tetragonal GdB$_{4}$ [P4/mbm]
functional: DFT (PBE)
volume: 10.3 Å3/atom

triclinic Ca$_{3}$Os$_{2}$Tc$_{2}$O$_{12}$ [P1]
functional: DFT (r2SCAN)
theoretical bandgap energy: 0.67 eV

monoclinic TlCrI$_{3}$ [C2/c]
functional: DFT (r2SCAN)
largest atom-resolved magnetic moment: 3.68 μB
magnetisation μ$_{0M}$: 0.00 T
FM stabilisation energy against the most favourable competing order: -9 meV per magnetic atom

trigonal CaMn$_{2}$N$_{2}$ [P-3m1]
functional: DFT (r2SCAN)
crystallographic density D$_{x}$: 4.68 g/cm3
cohesion energy: 4.36 eV per atom

tetragonal Ba$_{3}$In$_{2}$O$_{5}$Cl$_{2}$ [I4/mmm]
functional: DFT (PBE)
theoretical minimum vertical gap between the valence and conduction bands: 2.11 eV

orthorhombic Cs$_{2}$PbO$_{3}$ [Cmcm]
functional: HSEsol
theoretical minimum vertical gap between the valence and conduction bands: 3.03 eV
crystallographic density D$_{x}$: 6.67 g/cm3

tetragonal TiFeNiPt [P4/mmm]
functional: DFT (LDA)
formation energy: -0.54 eV per atom

orthorhombic SrZrF$_{6}$ [Cmme]
functional: DFT (r2SCAN)
volume: 13.8 Å3/atom